First-principles data

| compound | symmetry | system | theory | optical constant n of the film at a wavelength of 325 nm | k (film, λ = 325 nm) |
|---|---|---|---|---|---|
| SrCu<sub>3</sub>Sn<sub>4</sub>O<sub>12</sub> | Im-3 | gap: HSE06, wavelength: 325, period: 89, width: 27, height: 134 | r2SCAN+U with the gap of HSE06, with independent particles | 2.48 | 0.07 |